* OH-terminated α-cristobalite SiO₂(101) with 4.9 OH nm⁻² as single silanols, reaction O-Zr(NEtMe)3* + H2 → O-ZrH(NEtMe)2* + HNEtMe (co-reactant's ligand exchange; following O-H* + Zr(NEtMe)4 → O-Zr(NEtMe)3* + HNEtMe; the grafted Zr is bonded to one O and one OH of the surface), periodic cell with a 1.63 nm² cross section: transition-state theory on r2SCAN+rVV10 (remark: this method missed its lab check on barriers; a barrierless path may exist; the products lie above the transition state) log10 of the rate of crossing the barrier in s⁻¹ (from the gas at 1 Torr, per free site, 100 °C) -8.8, log10 of the rate of crossing the barrier in s⁻¹ (from the gas at 1 Torr, per free site, 200 °C) -6.1, log10 of the rate of crossing the barrier in s⁻¹ (from the gas at 1 Torr, per free site, 300 °C) -4.4, log10 of the rate of crossing the barrier in s⁻¹ (from the gas at 1 Torr, per free site, 400 °C) -3.2
* F-terminated Ge(001)-(2×1), reaction H2(g) + F* → H* + HF(g) (exchange with a surface group; the two bonds swap partners) at a surface Ge atom, 2.56 nm² slab cell: transition-state theory on ωB97M-V//r2SCAN+rVV10 with a CCSD(T) cluster correction (remark: not checked against measurements) log10 of the rate of crossing the barrier in s⁻¹ (from the gas at 1 Torr, per free site, 300 °C) -10.8, log10 of the rate of crossing the barrier in s⁻¹ (from the gas at 1 Torr, per free site, 400 °C) -8.5, log10 of the rate of crossing the barrier in s⁻¹ (from the gas at 1 Torr, per free site, 500 °C) -6.9